First-principles data

According to rVV10, a neutral V_{Se} center (site 1 of 8) in TaNbW2Se8 (space group P3m1, #156) (36-atom simulation cell, with respect to the elemental phases) has an E_f of 2.34 eV.

At the PBEsol level, a neutral V_{Si} center (9-fold site) in Zr3MoSi2 (space group Pmc2_1, #26) (24-atom simulation cell, with respect to the elemental phases) shows an E_f of 3.36 eV.

At the r2SCAN level, a neutral V_{Se} center (site 1 of 6) in ordered Mg0.375Cd0.625Se (space group Pm, #6) (32-atom simulation cell, with respect to the elemental phases) shows an E_f of 3.14 eV.

According to LDA, a neutral Y_{i} center in Y8NSe3S3 (space group R-3m, #166) (30-atom simulation cell, with respect to the elemental phases) (remark: doubtful: it includes the strain energy of another functional's geometry) has an E_f of 1.99 eV.